Computed values

A N interstitial (Nᵢ) in β-Si₃N₄ (total spin moment of 0 μB in the +1 charge state and 1 μB in the 0 charge state) was studied in r²SCAN (remark: such values missed their lab check), where its relaxation energy (charge +1, from the geometry of charge 0) equals 0.86 eV, its Huang Rhys factor (charge +1, from the geometry of charge 0) equals 18, its effective phonon energy (charge +1, along the +1/0 configuration coordinate) equals 40 meV, its relaxation energy (charge 0, from the geometry of charge +1) equals 1.02 eV, its Huang Rhys factor (charge 0, from the geometry of charge +1) equals 17 and its effective phonon energy (charge 0, along the +1/0 configuration coordinate) equals 53 meV.
the surface reaction cyclo[CH₂CH₂CHCHCH](ads) → CpH(ads) + H(ads) on Al/Co-terminated CoAl(110) was studied in RPBE//rev-vdW-DF2, where its activation barrier from the adsorbed reactant equals 0.52 eV.
Sn on Hf's site next to interstitial H in monoclinic HfO2 (P21/c) (charge 0, spin 1/2, about C1 symmetry, nucleus: Sn with 6 O at 2.05 to 2.34 Å, part of the defect and with the most spin) was studied in HSE06 (remark: this charge is never the stable one; the isotropic part lacks core polarization), where its isotropic ¹¹⁹Sn hyperfine coupling a equals -26026 MHz and its axial ¹¹⁹Sn hyperfine coupling b (A∥ = a + 2b) equals -70.8 MHz.
Within DD-PBE0 on HSE06 geometries, Zn on Si's site in Si2N2O (Cmc21) (charge -1, spin 1/2, about C1 symmetry, nucleus: Zn with 1 O at 1.85 Å and 3 N at 1.91 to 2.03 Å, part of the defect, 2.03 Å from the atom with the most spin) is found to have a quadrupole coupling eQVzz/h of ⁶⁷Zn of 30.8 MHz and a net spin on the atom (in its Voronoi cell) of 0.013 electrons.
hexagonal Ni₃N (r2SCAN-relaxed structure) was studied in r2SCAN + Boltzmann transport with a constant mean free path (remark: not checked against measurements), where its transverse orbital magnetoresistance Δρ/ρ (averaged over three axes, with field times mean free path at 100 T nm) equals 0.84 %, its transverse orbital magnetoresistance Δρ/ρ (averaged over three axes, with field times mean free path at 1000 T nm) equals 24 %, its longitudinal orbital magnetoresistance Δρ/ρ (averaged over three axes, with field times mean free path at 100 T nm) equals 0.31 % and its longitudinal orbital magnetoresistance Δρ/ρ (averaged over three axes, with field times mean free path at 1000 T nm) equals 8.1 %.
Within RPBE//rev-vdW-DF2, the reaction SiHI* → SiH* + I* on Si-terminated PtSi(011) (axes b < a < c) is found to have an activation barrier from the adsorbed reactant of 0.22 eV.
Within PBEsol, the band of the O-H stretch of OH bonded to Si (2 modes per cell) at the reacting site before the step Mo(CO)6 → Mo(CO)5* + CO on α-cristobalite SiO2(101) with 4.9 single silanols per nm² (1.6 nm² cell) (remark: not checked against measurements) is found to have an infrared intensity (per cell, field normal to the surface) of 3.6 km/mol.
the reaction Ni(CH2CHCH2)Cp(g) + SiH2I2(g) → NiSi(s) + 8/5 CpH(g) + 1/5 H2(g) + 2 HI(g) was studied in RPBE//rev-vdW-DF2 (remark: this method missed its lab check, putting depositions too far uphill), where its electronic reaction energy equals 0.06 eV, its reaction free energy with each gas at 1 bar (200 °C) equals -1.13 eV, its reaction free energy with each gas at 1 bar (300 °C) equals -1.35 eV and its reaction free energy with each gas at 1 bar (400 °C) equals -1.57 eV.
Within optB88-vdW//rev-vdW-DF2, the reaction Ta(NH)F4* → Ta(NH)F3* + F* on N-terminated ε-TaN(10-11) (remark: this method puts whole depositions too far uphill) is found to have a reaction energy (each species adsorbed separately) of -1.20 eV.
Within scalar-relativistic PBE0, an isolated neutral Mo–Re atom pair (head-on approach along the lowest potential curve found, at the stated c.m. energy) (remark: not checked against measurements; lacks spin-orbit coupling, which matters here) is found to have a distance of closest approach (at 1 eV) of 1.709 Å, a distance of closest approach (at 3 eV) of 1.647 Å, a distance of closest approach (at 10 eV) of 1.524 Å, a distance of closest approach (at 30 eV) of 1.365 Å and a distance of closest approach (at 100 eV) of 1.151 Å.
Within r2SCAN+rVV10, Hf₀.₅Zr₀.₅O₂ in the tetragonal P42/nmc structure with Gd replacing 12.5% of the cations, charge-balanced by vacancies on 3.12% of the O sites (polar-phase (001) in-plane lattice, ε∥ = +2%, this phase in its lowest-energy epitaxial orientation, single quasirandom Hf₁₄Zr₁₄Gd₄O₆₂ supercell) (remark: the tetragonal cell is distorted, and is tetragonal only on average) is found to have an effective coordination number of O of 3.3 and a mean bond length of O of 2.164 Å.
Within r2SCAN+rVV10, a gain peak (mostly the N-C stretch of CH2 bonded to C and N) in the infrared difference spectrum (after less before, reacting groups only, field normal to the surface, 20 cm-1 line width) of the step Si-H* + Hf(NEtMe)4 → Si-Hf(NEtMe)3* + HNEtMe on Si(111) with each topmost Si atom capped by a single H (cell area 1.2 nm²) (remark: the product may have lower forms) is found to have a harmonic wavenumber of 1172 cm-1.
Within r2SCAN + dilute-defect thermodynamics, Al₂Au (Fm3̄m) (Al-rich by 0.2 at.%) (remark: this method missed its lab check on diffusion in compounds; a lower path may exist) is found to have an effective activation energy at 300 °C of diffusion by the divacancy, formation plus migration of 4.21 eV.
the surface dissociation step CH₃NH* + * → CH₂NH* + H* on N/Ti-terminated TiN(100) was studied in optB88-vdW//rev-vdW-DF2 (remark: not checked against measurements), where its reaction energy (each species adsorbed separately) equals 1.04 eV.
Within r²SCAN, an In atom (bonded to 6 O at 2.05 to 2.32 Å) in amorphous InGaZnO_x (In/Ga/Zn molar ratio 2/1/1) (quenched, defect-free, sample ID 4) (remark: such values missed their lab check, which had only other elements; a learned potential made the glass) is found to have a quadrupole coupling C_Q of ¹¹⁵In of 202 MHz and a field-gradient asymmetry η of 0.67.
an isolated slab with 2 metal-atom layers built from bulk ferroelectric Pca21 ZrO₂ in the (010) orientation (polar along c, each face carrying 2 H₂O per 27 Å² surface cell) was studied in r2SCAN+rVV10 (remark: not checked against measurements), where its energy relative to the bulk monoclinic (P21/c) phase and free H2O at 0 K equals -44.0 meV per cation and its energy of the crystal that it was cut from relative to the bulk monoclinic (P21/c) phase equals 34.8 meV per cation.
La-doped wurtzite GaN with La on 33.3% of cation sites ((0001)-oriented film at -3% biaxial strain, single Ga₃₂La₁₆N₄₈ special quasirandom structure) was studied in r2SCAN+rVV10, where its mean Born effective charge of Ga (perpendicular to c) equals 2.69 e, its mean Born effective charge of Ga (along c) equals 2.82 e, its mean Born effective charge of La (perpendicular to c) equals 3.90 e, its mean Born effective charge of La (along c) equals 4.16 e, its mean Born effective charge of N (perpendicular to c) equals -3.09 e and its mean Born effective charge of N (along c) equals -3.27 e.
the 180° domain boundary on (314̄0) in wurtzite ZnO (IDB* with kinks 3.5 u.c. apart, migration step = shift of the existing kinks, +2% biaxial strain ⊥ c) was studied in r2SCAN+rVV10 (remark: not checked against measurements; small changes of the gap are unreliable), where its calculated band gap (of a single domain, on the supercell's k-mesh) equals 1.2 eV, its calculated band gap (with the walls, on the supercell's k-mesh) equals 1.2 eV, its valence band edge relative to a single domain's equals 0.02 eV and its conduction band edge relative to a single domain's equals 0.02 eV.
Cl⁺ fragment ion production via e⁻ + SiOCl(OH) → SiO(OH) + Cl⁺ + 2e⁻ in the gas phase was studied in PBE0-D3(BJ)//ωB97X-D3(BJ) (remark: not checked against measurements), where its thermochemical threshold energy at 0 K equals 17.39 eV.
N₂O* dissociation to N₂* + O* at the (111) surface of iridium was studied in rev-vdW-DF2 (remark: not checked against measurements), where its reaction energy (each species adsorbed separately) equals -2.32 eV.
Within r2SCAN-D4//ωB97X-D3(BJ), the gas-phase abstraction Co(tmeda)Cl2 + H → Co(CH3N(CH3)CH2CHN(CH3)CH3)Cl2 + H2 (tmeda: tetramethylethylenediamine) (remark: the same calculation in ωB97M-V missed its lab check on activation energies; spin-contaminated; part of the path wasn't followed, so the barrier may be higher) is found to have an activation enthalpy at 298 K (from separated reactants, triplet path) of -15.3 kJ/mol.
Within r²SCAN, Ni diffusing by the vacancy mechanism in Ta₄N₃ (I4/mmm) (ordered compound, not a random alloy, X_Ta–V_Ta pair (X = migrating atom)) (remark: this method missed its lab check) is found to have an activation energy of diffusion at a fixed vacancy concentration of 4.01 eV.
Within HSE06, an N dangling bond (backed by three Ga) with S in place of the N near the interface of SiO2 on the polar faces of GaN (1.0 Å deep in GaN, interface 2, N-face (0001̄) GaN/SiO₂) (remark: one site in one model; one charge is only metastable; the defect moves or rebonds away from this site; this method missed its lab check) is found to have a transition level above valence band of GaN (+2/+1) of -0.08 eV.
An In atom (bonded to 6 O at 2.10 to 2.39 Å) in amorphous InGaZnO_x (In/Ga/Zn molar ratio 4/2/3) (quenched, defect-free, sample ID 4) was studied in LAK on r2SCAN geometries (remark: such values missed their lab check, which had only other elements; a learned potential made the glass), where its quadrupole coupling C_Q of ¹¹⁵In equals -148 MHz.